First-principles data

Formula  Symmetry  Functional  Density of states within about 0.4 eV of the Fermi level [states/eV per atom]
tetragonal Ba5Ge2Bi  I4/mcm, #140  HISS  0.339